Computed values

| Crystal | Space group | Case | Method | Remark | Result |
|---|---|---|---|---|---|
| aqueous cleavage of the Si-H bond of Si(SiH3)(NH2)(OH)-H (a cluster model of silicon with nitrogen) by F⁻ | - | 3 further explicit waters, etchant at 1 mol/L, associative path | ωB97M-V/C-PCM//B3LYP-D4 | this method missed its lab check | ΔG(INT3, adduct) vs. separated reactants at 25 °C 14.0 kJ/mol; Gibbs free energy change at 25 °C on going from the separated reactants to transition state 4 (breaking of the Si-H bond) 63.8 kJ/mol; Gibbs energy of the fourth intermediate relative to the separated reactants (with the bond broken and a new group on the center, 25 °C) 25.4 kJ/mol; G_rel (TS5, H transfer, 25 °C, zero at separated reactants) 28.5 kJ/mol; ΔG_PC relative to isolated reactants (T = 25 °C) -62.2 kJ/mol |
| organosilicate glass (SiCOH) with CH2 as a quarter of its bridges (modelled as Si32C16O48H32) | - | reaction Si-C + H2O → Si-OH + H-C of one molecule with one Si-C bond, at one 1.86 Å bond picked as typical, with the attacked Si bonded to 2 O and 2 C, and the leaving C to 2 H and 2 Si at angles of 108°, 110° and 118° to the bond | rev-vdW-DF2 on r2SCAN+rVV10 geometries | barely checked against measurements; the glass is a bond-switching model; probably about 0.2 eV too low, to judge by coupled cluster on molecules | transition state energy E_TS (referenced to the free gas and pristine glass) 1.92 eV; transition-state energy above the molecule's lowest state beside the bond 2.43 eV |
| Si monovacancy on the Si termination of CrB-type ScSi(110) | - | ideal cut, lowest-energy termination | RPBE | not checked against measurements; uses lower magnetic states in which it wasn't relaxed; this ideal face wouldn't be stable in equilibrium | 300 °C effective formation energy referred to the bulk crystal at stoichiometry 0.29 eV |
| ZrO2/SiO2 on Si(001) | - | O atom (bonded to 1 Si at 1.60 Å and 1 Zr at 1.97 Å with an angle of 144°; 0.4 Å into the amorphous SiO2 from the SiO2/ZrO2 interface nearest the channel's lower face) in a stack | HSE | one small model of the interface | IAO-derived net atomic charge q(O) in the ground state -0.86 e |
| wurtzite GaN with Ca on 16.7% of the cation sites and Ta on 8.33% of the cation sites | - | stress-free, one quasi-random Ga36Ca8Ta4N48 cell, single domain | HSE | the same calculation in r2SCAN+rVV10 missed its lab check | d33 piezoelectric coefficient 5.9 pm/V; d31 piezoelectric coefficient -2.7 pm/V; d15 piezoelectric coefficient -4.0 pm/V; film piezoelectric modulus d33,f under substrate clamping, along c 3.72 pm/V |
| borophosphosilicate glass with three B and two P to 14 Si (modelled as Si28B6P4O75) | - | reaction P=O + HF → P(F)-OH of one molecule with one P=O bond, at one 1.45 Å bond picked for a low transition state, with the attacked P bonded to 4 O, and the double bond's O to 1 P | PBE0-D3(BJ) on r2SCAN+rVV10 geometries | barely checked against measurements; the glass is a bond-switching model; other bonds change too; probably about 0.2 eV too low, to judge by coupled cluster on molecules; the highest of 2 saddles; a higher saddle may lie on the way | transition state energy E_TS (referenced to the free gas and pristine glass) 0.25 eV; transition-state energy above the molecule's lowest state beside the bond 0.81 eV |
| beta-gallium(III) oxide | C2/m | C_O center, charge +4, at a 4-fold site of Ga and a 3-fold site of O, C1 symmetry, local vibrational mode: the highest of 3 found about its light atoms | r²SCAN | its lab check passed, but had no case like this; further local modes may be missing | harmonic wavenumber ν̃ 1460 cm-1; harmonic mode frequency ω (80-site supercell, Brillouin zone sampled at one point) 1400 cm-1; harmonic frequency with ¹³C substituted for ¹²C at the defect C atom 1418 cm-1; harmonic frequency ω with an O atom 1.28 Å away from the defect's C labeled as ¹⁸O instead of ¹⁶O 1447 cm-1 |
| silylation channel of the gas-phase SiH2Cl2 + Si2Cl6 reaction leading to SiHCl2SiCl3 + SiHCl3 | - | - | transition-state theory with Eckart tunneling on CCSD(T)//ωB97X-D3(BJ) | not checked against measurements | base-10 logarithm of the limiting high-pressure rate constant k_∞ in cm³ molecule⁻¹ s⁻¹ at 100 °C -56.0; base-10 logarithm of the limiting high-pressure rate constant k_∞ in cm³ molecule⁻¹ s⁻¹ at 200 °C -47.4; base-10 logarithm of the limiting high-pressure rate constant k_∞ in cm³ molecule⁻¹ s⁻¹ at 300 °C -41.8; base-10 logarithm of the limiting high-pressure rate constant k_∞ in cm³ molecule⁻¹ s⁻¹ at 400 °C -37.8 |
| a shorted capacitor of wurtzite Al0.67Sc0.33N (0001) between Pd(111) electrodes | - | 8 cation planes thick, ordered alloy with zigzag chains of the rarer cation, fcc Pd strained to fit the film, abrupt single-domain model, at the interface that the polarization points toward | r2SCAN+rVV10 | not checked against measurements | interlayer spacing between the last cation layer of the film and the first electrode layer 2.28 Å; Δz_buckling (first electrode layer) 0.30 Å; area-normalized Bader charge of the adjacent half-electrode -4.86 e/nm²; avg. Bader charge, outermost film N -2.17 e; Δz_max of the film's N beyond its outermost cations -0.44 Å |
| P-doped t-HfO2 (P42/nmc) with 12.5% of cation sites substituted and 3.12% of cation sites vacant for charge compensation | - | stress-free, one quasi-random Hf27P4O64 cell | HSE06 on r2SCAN+rVV10 geometries | not checked against measurements; the tetragonal cell is distorted, and is tetragonal only on average | calculated band-gap energy (counting any defect levels) 5.85 eV |
| methylated a-SiO2 slab modeling SiOCH, bearing 2.8 Si-CH3 groups and 1.4 OH groups per nm² | - | inhibitor layer of (diethylamino)trimethylsilane (bound by SiMe3(NEt2) + H* → SiC3H9* + C4H11N), 1.45 nm² cell | r2SCAN+rVV10 | this method missed its lab check on layers' densities and losses; another form might fill its gaps; one patch of a glass that a learned potential made; the slab may have a lower form | coverage-dependent reaction energy per added molecule (0 to 0.7 molecules per nm²) -1.06 eV; coverage-dependent reaction energy per added molecule (0.7 to 1.4 molecules per nm²) 0.17 eV |
| anti-aligned SnS2 bilayer in the AbC AcB registry | - | under a vertical pressure of 4 GPa, sites lettered from the bottom, anions in capitals | optB86b-vdW | not checked against measurements | potential step (top vacuum minus bottom vacuum) 58.1 mV; wavenumber of the rigid-layer shear mode 34.5 cm-1; layer-breathing phonon frequency with the layers treated as rigid 55.8 cm-1; average electrostatic potential at the top-layer atoms relative to the bottom-layer atoms 58.0 mV |
| amorphous Si3N4 surface with 4.3 NH2 nm⁻² and 4.3 NH nm⁻² | - | Mo(CO)6 adsorbed on a full inhibitor layer of benzotriazole (bound by benzotriazole + NH2* → C6H4N3* + NH3; 3.4 per nm²), 1.16 nm² cell | transition-state theory on rev-vdW-DF2//r2SCAN+rVV10 | not checked against measurements; one patch of a glass that a learned potential made; the slab has a lower form; with estimated vibrations | activation energy for molecular desorption from the Arrhenius equation at 250 °C 0.39 eV; decadic logarithm of the molecular desorption rate constant in s⁻¹ at 150 °C 11.7; decadic logarithm of the molecular desorption rate constant in s⁻¹ at 250 °C 12.7 |
| hydroxylated (-111) face of monoclinic-phase HfO2 bearing 2.3 terminal and 2.3 bridging OH groups per square nanometer | - | C atom (bonded to O and Ru; one of 3 alike) of intact adsorbed tricarbonyl(1,3-cyclohexadiene)ruthenium, coverage 0.76 per nm² | r2SCAN on r2SCAN+rVV10 geometries | - | initial-state Bader charge of C (no core hole) 1.00 e; initial-state C 1s CLS range over like atoms (max − min) 0.26 eV |
| gas-phase dissociative ionization e⁻ + Co(CO)2(NO)(NCMe) → Co(CO)2(NO)⁺ + MeCN + 2 e⁻ | - | NCMe: acetonitrile | B2GP-PLYP-D3(BJ)//ωB97X-D3(BJ) | not checked against measurements | thermodynamic threshold (T = 0 K) 8.39 eV |
| bixbyite indium(III) oxide | - | H_i–C_O complex, charge +1, C1 symmetry, local vibrational mode: the highest of 6, mainly a stretch of C-H | HSE06 at r2SCAN's lattice | - | harmonic wavenumber ν̃ 2894 cm-1 |